DFT results

According to PET-OMAD-S (machine-learned potential), a neutral Ga antisite on the Cu site in monoclinic YCu4Ga8 in C2/m, No. 12 (26-atom host supercell, chemical potentials taken from the elemental phases) has an energy of formation of 1.07 eV.
At the r2SCAN+SOC level, a neutral In antisite on the Cu site (site 2 of 2) in hexagonal Cu6InGa in P-6m2, No. 187 (24-atom host supercell, chemical potentials taken from the elemental phases) (remark: doubtful: it includes the strain energy of another functional's geometry) shows an energy of formation of 0.82 eV.
At the r2SCAN+SOC level, a neutral Nb-site vacancy (site 1 of 2) in tetragonal Nb3WMo4 in P4/mmm, No. 123 (32-atom host supercell, chemical potentials taken from the elemental phases) (remark: doubtful: it includes the strain energy of another functional's geometry) shows an energy of formation of 4.91 eV.
According to HSE06, a neutral C vacancy in Zr4ZnC2Bi in P-6m2 (32-atom cell, from the pure elements) (remark: doubtful: it includes the strain energy of another functional's geometry) has an energy of formation of 2.95 eV.
According to r²SCAN, a neutral In-site vacancy (site 2 of 2) in monoclinic InAl2Sb3 in Pm, No. 6 (24-atom host supercell, chemical potentials taken from the elemental phases) (remark: doubtful) has an energy of formation of 2.78 eV.
According to r²SCAN, a neutral Cu antisite on the Pt site in tetragonal Pt2CuIn in I4/mmm, No. 139 (32-atom host supercell, chemical potentials taken from the elemental phases) has an energy of formation of 0.75 eV.
According to PBEsol, a neutral N interstitial in VRh3 in P63/mmc (24-atom cell, V-rich) has an energy of formation of 0.81 eV.
According to HSE06, a neutral Zn antisite on the Te site in hexagonal Y6ZnTe2 in P-62m, No. 189 (27-atom host supercell, chemical potentials taken from the elemental phases) (remark: doubtful: it includes the strain energy of another functional's geometry) has an energy of formation of 2.75 eV.
At the r²SCAN level, a neutral Si-site vacancy in tetragonal VSi2 in I4/mmm, No. 139 (27-atom simulation cell, V-rich chemical potentials) shows an energy of formation of 2.38 eV.
At the PBEsol+D3(BJ) level, a neutral Al-site vacancy (site 1 of 2) in tetragonal MgAl2Se4 in I-4, No. 82 (35-atom host supercell, chemical potentials taken from the elemental phases) (remark: doubtful: it includes the strain energy of another functional's geometry) shows an energy of formation of 5.16 eV.
At the PBEsol level, a neutral Fe-site vacancy (site 1 of 2) in trigonal Sr2LaFe3O9 in P-3m1, No. 164 (45-atom host supercell, chemical potentials taken from the elemental phases) shows an energy of formation of 3.55 eV.
At the PET-MAD-S 1.6 (machine-learned potential) level, a neutral Hg-site vacancy (next to 1 Se and 3 Te) in monoclinic Cd2Hg4Se3Te3 in Cm, No. 8 (36-atom host supercell, chemical potentials taken from the elemental phases) shows an energy of formation of 1.54 eV.
At the WC level, neutral interstitial As in orthorhombic Ba2GaAsP in Pmmn, No. 59 (30-atom host supercell, chemical potentials taken from the elemental phases) (remark: doubtful: it includes the strain energy of another functional's geometry) shows an energy of formation of 0.16 eV.
At the HSE06 level, a neutral S-site vacancy in hexagonal Ti4InN2S in P-6m2, No. 187 (32-atom host supercell, chemical potentials taken from the elemental phases) (remark: doubtful: it includes the strain energy of another functional's geometry) shows an energy of formation of 3.52 eV.
At the rev-vdW-DF2 level, a neutral Se-site vacancy (site 5 of 5) in trigonal Hf2Zr2Se5Te3 in P3m1, No. 156 (36-atom host supercell, chemical potentials taken from the elemental phases) shows an energy of formation of 3.77 eV.
According to r2SCAN+D3(BJ), a neutral F-site vacancy in trigonal NaSrRhF6 in P312, No. 149 (27-atom host supercell, chemical potentials taken from the elemental phases) has an energy of formation of 4.51 eV.
At the r2SCAN+SOC level, a neutral Te-site vacancy (site 2 of 2) in triclinic Ge3SSeTe in P1, No. 1 (36-atom host supercell, chemical potentials taken from the elemental phases) (remark: doubtful: it includes the strain energy of another functional's geometry) shows an energy of formation of 1.29 eV.
At the MACE-MPA-0 (machine-learned potential) level, a neutral P-site vacancy (site 1 of 2) in triclinic NaYP2S6 in P-1, No. 2 (40-atom host supercell, chemical potentials taken from the elemental phases) shows an energy of formation of 2.26 eV.
According to PBEsol, a neutral Si-site vacancy (next to 2 Si) in triclinic La3PtSi3 in P-1, No. 2 (28-atom host supercell, chemical potentials taken from the elemental phases) has an energy of formation of 2.43 eV.
At the HSE06+D3(BJ) level, a neutral S-site vacancy (site 4 of 7) in trigonal W3VS7Te in P3m1, No. 156 (36-atom host supercell, chemical potentials taken from the elemental phases) (remark: doubtful: it includes the strain energy of another functional's geometry) shows an energy of formation of 4.20 eV.
At the HSE06+D3(BJ) level, a neutral Se-site vacancy (site 5 of 5) in monoclinic NbW3S3Se5 in Cm, No. 8 (24-atom host supercell, chemical potentials taken from the elemental phases) (remark: doubtful: it includes the strain energy of another functional's geometry) shows an energy of formation of 3.23 eV.
According to PBEsol, a neutral Ga-site vacancy in orthorhombic Ga2BiSbO8 in Cmmm, No. 65 (48-atom host supercell, chemical potentials taken from the elemental phases) has an energy of formation of 10.40 eV.
According to PBEsol, a neutral interstitial H atom in rhombohedral La3Ru2 in R-3c, No. 167 (30-atom simulation cell, La-rich chemical potentials) has an energy of formation of -0.63 eV.
At the MACE-MPA-0 (machine-learned potential) level, a neutral In antisite on the As site in zincblende InAs (32-atom simulation cell, As-rich chemical potentials) shows an energy of formation of 1.93 eV.
At the r2SCAN+D3(BJ) level, a neutral N-site vacancy in orthorhombic H2HgNCl in Pmma, No. 51 (40-atom host supercell, chemical potentials taken from the elemental phases) (remark: doubtful: it includes the strain energy of another functional's geometry) shows an energy of formation of 3.08 eV.
At the PBEsol level, a neutral Bi vacancy (next to 3 Al and 1 Ga) in GaAlBi2 in R3m (28-atom cell, from the pure elements) shows an energy of formation of 2.34 eV.
At the vdW-DF-cx level, a neutral La-site vacancy in orthorhombic LaGaSe2 in Pmc2_1, No. 26 (32-atom host supercell, chemical potentials taken from the elemental phases) (remark: doubtful: it includes the strain energy of another functional's geometry) shows an energy of formation of 6.06 eV.
According to rev-vdW-DF2, a neutral Co-site vacancy in tetragonal TaCoAl2 in P4/mmm, No. 123 (32-atom host supercell, chemical potentials taken from the elemental phases) (remark: doubtful: it includes the strain energy of another functional's geometry) has an energy of formation of 1.01 eV.
At the MACE-MPA-0 (machine-learned potential) level, a neutral Bi-on-Te antisite (site 2 of 2) in Sc8Bi3AsTe4 in R-3m (32-atom cell, from the pure elements) shows an energy of formation of 0.97 eV.
At the SG4 level, a neutral interstitial H atom in trigonal ZrNbMoN3 in P-3m1, No. 164 (48-atom host supercell, chemical potentials taken from the elemental phases) (remark: doubtful: it includes the strain energy of another functional's geometry) shows an energy of formation of 0.45 eV.
At the r²SCAN level, a neutral Al antisite on the Ga site in a sheet of GaAlSe3 (60-atom host supercell, chemical potentials taken from the elemental phases) shows an energy of formation of -0.75 eV.
According to PBEsol, a neutral Ga antisite on the As site (site 3 of 3) in tetragonal Ga6PAs5 in P-4m2, No. 115 (24-atom host supercell, chemical potentials taken from the elemental phases) has an energy of formation of 1.92 eV.